Simulation summary

When AlPS4 [I-4, No. 82] is calculated with r2SCAN+D3(BJ), the effective mass of electrons is 0.78 m0.

We ran r2SCAN+D3(BJ)-ATM on CaHf2N4Sr [P4mm, No. 99] (remark: doubtful) and found that its effective mass of electrons is 0.35 m0.

We ran DFT-PBEsol on Ga4AlP5 [Imm2] (remark: doubtful) and found that its effective mass of electrons is 0.36 m0.

When I2O6RbTl [Pm, No. 6] is calculated with r2SCAN+rVV10, the effective mass of electrons is 0.48 m0.

When ClI2Rb3 [P-3m1, No. 164] is calculated with DFT-r2SCAN, the effective mass of electrons is 0.38 m0.

When O2Sc2Se [P-3m1, No. 164] is calculated with vdW-DF3-opt2, the effective mass of electrons is 0.76 m0.

We ran DFT-r2SCAN on HgPb2S6Sn3 [Cm, No. 8] and found that its effective mass of electrons is 0.25 m0.

When Cd3HgTe6Zn2 [P3m1, No. 156] is calculated with MVS, the effective mass of electrons is 0.16 m0.

When CsLiTe2Zn [P3m1, No. 156] is calculated with DFT-r2SCAN, the effective mass of electrons is 0.17 m0.

We ran DFT-PBEsol on BeS2Zn [P-4m2, No. 115] and found that its effective mass of electrons is 0.41 m0.

We ran r2SCAN+D3(BJ)-ATM on Cs3Li3As2 [R-3m] and found that its effective mass of electrons is 0.23 m0.

We ran DFT-PBEsol on Al2CO [R-3m, No. 166] and found that its effective mass of electrons is 0.28 m0.

When SiCO4 [C2221] is calculated with DFT (LDA), the effective mass of electrons is 0.61 m0.

When SnSrTe2 [R-3m, No. 166] is calculated with DFT-PBEsol, the effective mass of electrons is 0.19 m0.

When O2Sb2Se [P21/m, No. 11] is calculated with r2SCAN+D3(BJ), the effective mass of electrons is 0.70 m0.

We ran DFT-HSE06 on FrLuO2 [P63/mmc] and found that its effective mass of electrons is 0.38 m0.

When F4MgNaTl [I4mm, No. 107] is calculated with optB88-vdW, the effective mass of electrons is 0.58 m0.

We ran DFT-HSE06 on Al2AsO8Ta [Cmmm, No. 65] and found that its effective mass of electrons is 0.65 m0.

When GaInS2Se [Cm, No. 8] is calculated with DFT-PBEsol (remark: doubtful: the gap is so narrow that the bands may be inverted), the effective mass of electrons is 0.14 m0.

When Pb3Se3SnTe [R3m, No. 160] is calculated with DFT-r2SCAN, the effective mass of electrons is 0.48 m0.

When Ge3Ni2O8 [C2/m, No. 12] is calculated with PBEsol+U, the effective mass of electrons is 0.33 m0.

When CsCu3Se2 [P-3m1, No. 164] is calculated with DFT (LDA), the effective mass of electrons is 0.47 m0.

We ran MS1 on CdOSeSr [P63mc, No. 186] and found that its effective mass of electrons is 0.21 m0.

When Mo2S7SeW2 [P1, No. 1] is calculated with DFT (LDA), the effective mass of electrons is 0.68 m0.